Calculated properties

vulcanite (cupric telluride), ultrathin sheet, 3 layers by LDA -> density of states within about 0.2 eV of the Fermi energy 0.349 states/eV per atom